First-principles data

Q: What does HISS give for a (112̄0) slab of LaAu₂AgAl₂ intermetallic (space group P3̄m1) (11.0 Å thin film)?
A: The work function is 4.0 eV.

Task: estimate the HSE06 result for a (112̄0) slab of copper germanide CuGe (space group P6₃/mmc) (11.3 Å thin film).
Answer: work function 4.6 eV

Task: estimate the HSEsol result for a (1 1 0) slab of Ti₅Ru₄Al intermetallic (space group P4/mmm) (4.3 Å thin film).
Answer: work function 4.4 eV

Q: What does r²SCAN+SOC give for a (0 1 0) slab of barium germanide Ba₃Ge₄ (space group Immm) (12.4 Å thin film)?
A: The work function is 3.3 eV.

Q: What does GAM give for a (1 0 0) slab of NiAg₂Zn₅ intermetallic (space group I4/mmm) (8.0 Å thin film)?
A: The work function is 4.0 eV.

Q: What does AM05 give for a (101̄0) slab of magnesium copper aluminum germanide Mg₃CuAl₃Ge₂ (space group P6̄2m) (17.4 Å thin film)?
A: The work function is 3.6 eV.

Task: estimate the r²SCAN result for the (001) surface of Sc2TaNbGe2 (space group P-4m2) (7.4 Å film).
Answer: work function 2.5 eV

Task: estimate the r²SCAN result for a (0 0 1) slab of Ta₂Pt₄Ni₃ intermetallic (space group C2/m) (22.6 Å thin film).
Answer: work function 4.8 eV

Task: estimate the LDA result for a (112̄0) slab of IrCo₃Ni intermetallic (space group R3m) (7.7 Å thin film).
Answer: work function 4.4 eV

Q: What does r²SCAN+SOC give for the (101) surface of Au4Cu (space group I4/mmm) (11.3 Å film)?
A: The work function is 5.0 eV.

Q: What does LDA give for B₄PAs₂Sb(112̄0) surface (space group R3m) (5.1 Å thin film) (remark: doubtful)?
A: The work function is 5.5 eV.

Q: What does r²SCAN give for a (1 0 0) slab of SrAu₂Sn₂ intermetallic (space group P4/nmm) (7.0 Å thin film)?
A: The work function is 3.9 eV.

Q: What does r²SCAN give for a (112̄0) slab of Ca₄Ag₂ZnGa intermetallic (space group R3̄m) (5.1 Å thin film)?
A: The work function is 2.9 eV.

Task: estimate the rVV10 result for a (0 0 1) slab of uranium boride UB₁₂ (space group Fm3̄m) (7.4 Å thin film).
Answer: work function 5.3 eV
Experiment gives UB12 (Fm-3m) a work function of 2.96 eV (298 K).

Q: What does PBEsol give for a (1 1 0) slab of MgNbOsGa intermetallic (space group F4̄3m) (11.0 Å thin film)?
A: The work function is 4.2 eV.

Q: What does HSE06 give for the (001) surface of Zr4Al (space group I4/m) (6.4 Å film)?
A: The work function is 3.6 eV.